DFT results

DFT-PBE gives a neutral vacancy on the Si sublattice (site 8 of 9) in ordered Ge0.1Si0.9 [Cm] (supercell size: 30 atoms) (remark: doubtful: the moment doesn't fit the electron count, so bands are partly filled on this k-mesh) a calculated energy gap between occupied and unoccupied states of 0.000 eV.
DFT-PBEsol gives ordered PbS0.8Se0.2 [C2/m] a calculated energy gap between occupied and unoccupied states of 0.182 eV.
hybrid DFT (HSE06) gives a neutral Se antisite on the W site in MoWSe2S2 [P-6m2] (supercell size: 24 atoms) a calculated energy gap between occupied and unoccupied states of 0.623 eV.
DFT (LDA) predicts that a neutral vacancy on the Se sublattice in bismuth oxyselenide [I4/mmm] (supercell size: 25 atoms) has a calculated energy gap between occupied and unoccupied states of 0.000 eV.
DFT-PBE predicts that a neutral interstitial H atom in cubic tungstia (supercell size: 32 atoms) has a calculated energy gap between occupied and unoccupied states of 0.036 eV.
PBE+D3(BJ) predicts that zinc germanium dinitride [P3m1] has a calculated energy gap between occupied and unoccupied states of 0.000 eV.
DFT-PBEsol predicts that a neutral Hg interstitial in Hg4S2TeSe [P-4m2] (supercell size: 32 atoms) has a calculated energy gap between occupied and unoccupied states of 0.000 eV.
DFT-PBE gives a neutral Al antisite on the As site in AlBNAs [Cm] ((10-10) biaxial strain ε = -1.5% (indexed on the ordered crystal's axes), 36 atoms per cell) a calculated energy gap between occupied and unoccupied states of 0.000 eV.
DFT (r2SCAN) predicts that substitutional Cd on the In site (site 2 of 6) in In6As5Sb [P3m1] (5.56% Cd substitution) has a calculated energy gap between occupied and unoccupied states of 0.000 eV.
PBE+rVV10L gives substitutional Cl on the Te site (site 2 of 4) in ordered In0.25Ga0.75Te [P3m1] (25% Cl substitution) (remark: doubtful: the moment doesn't fit the electron count, so bands are partly filled on this k-mesh) a calculated energy gap between occupied and unoccupied states of 0.000 eV.
r²SCAN0 gives substitutional Hf on the Ta site in TaLi2SbO6 [R3] (1 in every 4 substituted) a calculated energy gap between occupied and unoccupied states of 0.000 eV, a net magnetic moment of the simulation cell (spin only) of 1 μB and a highest spin magnetic moment among all atomic sites of 0.166 μB.
DFT-PBEsol predicts that a neutral vacancy on the P sublattice (next to 4 Nb and 2 Ta) in ordered Ta0.5Nb0.5P [Imm2] (-2% biaxial strain in the (001) plane ({001} in the parent tetragonal cell), 36-atom supercell) has a calculated energy gap between occupied and unoccupied states of 0.000 eV.
HSE06@PBE gives a neutral Si vacancy (site 2 of 2) in SnSi3O8 [C2] (24-atom cell) a calculated energy gap between occupied and unoccupied states of 2.085 eV, a net magnetic moment of the simulation cell (spin only) of 4 μB and a highest spin magnetic moment among all atomic sites of 0.557 μB.
DFT (r2SCAN) predicts that a neutral vacancy on the Te sublattice (site 2 of 3) in ordered Sn0.25Ge0.75Te [Cm] (supercell size: 24 atoms) has a calculated energy gap between occupied and unoccupied states of 0.000 eV.
hybrid DFT (HSE06) gives Sn3SeTe2 [P-3m1] (remark: doubtful: the k-points may have missed a band edge, or a crossing of bands) a calculated energy gap between occupied and unoccupied states of 0.081 eV.
MS2 gives a neutral vacancy on the Ge sublattice in beta-trigermanium tetranitride (supercell size: 28 atoms) a calculated energy gap between occupied and unoccupied states of 0.560 eV.
r²SCAN+rVV10 predicts that substitutional Nb on the Hf site in SnHfS4 [P-3m1] (1 in every 4 substituted) has a calculated energy gap between occupied and unoccupied states of 0.000 eV.
HSEsol predicts that hafnium(IV) carbide [P6_3mc] has a calculated energy gap between occupied and unoccupied states of 0.095 eV.
rev-vdW-DF2 gives TiSnS2Se2 [P3m1] a calculated energy gap between occupied and unoccupied states of 0.108 eV.
HSE06@PBE predicts that Sb6SeTe8 [P1] (remark: doubtful: the step to a band edge, which was taken from another method's bands, may not hold here) has a calculated energy gap between occupied and unoccupied states of 0.078 eV.
HSEsol predicts that substitutional N in diamond-cubic germanium (6.25% N substitution) (remark: doubtful: the step to a band edge, which was taken from another method's bands, may not hold here) has a calculated energy gap between occupied and unoccupied states of 0.000 eV.
HSEsol predicts that a neutral vacancy on the Si sublattice (site 6 of 9) in ordered Sn0.1Si0.9 [Cm] (supercell size: 30 atoms) (remark: doubtful: the moment doesn't fit the electron count, so bands are partly filled on this k-mesh) has a calculated energy gap between occupied and unoccupied states of 0.000 eV, a net magnetic moment of the simulation cell (spin only) of 1 μB and a highest spin magnetic moment among all atomic sites of 0.114 μB.
PW91 gives Bi substituting for Te (site 1 of 3) in Mo2SeTe3 [P-3m1] (5.56% Bi) a calculated energy gap between occupied and unoccupied states of 0.000 eV.
PBE+D3(BJ) predicts that substitutional Cl on the S site in ordered CdS0.5Se0.5 [R-3m] (1 in every 7 substituted) has a calculated energy gap between occupied and unoccupied states of 0.000 eV.